Simulation summary

Compound, Symmetry, System, Functional, Work function [eV], experiment
nickel (Ni), Fm-3m, "(110) surface, 14.7 Å film", PBEsol, 4.7, "work function 5.04 eV (fcc, single crystal, (110) face, photoemission)"
NbMo2, -, "(10-10) thin film, about 12 Å thick ({211} on the underlying cubic axes)", PBEsol, 4.0, -